Simulation summary

| Crystal | Space group | Case | Method | Remark | Vacuum work function [eV] |
|---|---|---|---|---|---|
| RhPt2Pd8 | C2/m | (001) surface, 17.7 Å film | DFT-HSE06 | - | 5.0 |
| Y<sub>2</sub>AsSb | - | (11-20) surface slab, approximately 8 Å thick, indexed in the unit cell of the ordered structure | DFT-PBEsol | - | 3.8 |
| LaAuAl | Imm2 | (100) surface, 9.2 Å film | HSE12s | - | 3.5 |
| HfNiGe2 | Pmn21 | (100) surface, 5.8 Å film | DFT-PBEsol | - | 4.4 |
| IrCo | Pnma, #62 | (001) face, 10.3 Å thick | DFT-PBEsol | - | 4.9 |
| ZrIr | Cmcm, #63 | (001) face, 6.5 Å thick | DFT-HSE06 | - | 4.3 |
| TiIrO<sub>4</sub> | I4<sub>1</sub>md, #109 | (110) face, 6.9 Å thick | DFT-HSE06 | - | 7.1 |
| NiAgAl3 | R3m | (11-20) surface, 5.7 Å film | DFT-PBEsol | - | 4.3 |
| TiPt<sub>2</sub>CuAl<sub>2</sub> | P2/m, #10 | (110) face, 3.8 Å thick | DFT-PBEsol | - | 4.4 |
| Ti<sub>2</sub>CrZn | P4/mmm, #123 | (110) face, 6.5 Å thick | DFT-PBEsol | - | 4.4 |
| Nb<sub>2</sub>Pd | Fmmm, #69 | (100) face, 5.4 Å thick | DFT-PBEsol | - | 4.0 |
| SrAg<sub>2</sub>SbAs | P4/nmm, #129 | (100) face, 11.5 Å thick | DFT-PBEsol | - | 4.2 |
| VW<sub>3</sub>Cr<sub>4</sub> | P4/mmm, #123 | (110) face, 6.3 Å thick | DFT-PBEsol | - | 5.0 |
| Mg<sub>5</sub>Cu | - | (10-10) surface slab, ~9 Å slab cut parallel to the {11-20} planes of the hexagonal parent structure | DFT-HSE06 | - | 3.5 |
| NbTi2SnS8 | C2 | sheet, 3 layers | v2-sregTM | - | 5.7 |
| Ta<sub>4</sub>CoSi | I422, #97 | (100) face, 9.2 Å thick | DFT-PBEsol | - | 3.8 |
| Mn<sub>2</sub>CoNi | I-4m2, #119 | (100) face, 3.5 Å thick | DFT-r2SCAN | - | 3.7 |
| LaRhNiSnSb | P4/nmm, #129 | (100) face, 8.8 Å thick | HSE12s+SOC | - | 4.0 |
| UCuSb<sub>2</sub> | P4/nmm, #129 | (101) face, 11.7 Å thick | DFT-PBEsol | - | 4.4 |
| SrYZn<sub>2</sub>Ga<sub>2</sub> | P-3m1, #164 | (11-20) face, 6.7 Å thick | DFT-r2SCAN | - | 3.9 |
| BaAu<sub>2</sub>AgGa | I-4m2, #119 | (100) face, 4.4 Å thick | r2SCAN+SOC | - | 2.9 |
| ScHfTe<sub>4</sub> | P2/m, #10 | 2D slab, N = 2 layers | HSE06+D3(BJ) | - | 5.8 |
| Pd<sub>2</sub>AuIn<sub>2</sub> | - | (100) surface slab, thickness ≈ 11 Å, indices referred to the ordered cell, Sb substituted for the outermost In | TM | - | 4.6 |
| V<sub>2</sub>Co<sub>2</sub>Au | P4/mbm, #127 | (100) face, 13.6 Å thick | DFT-PBEsol | doubtful: the cells may be in different spin or electronic states, so their differences needn't come from the stated change | 4.3 |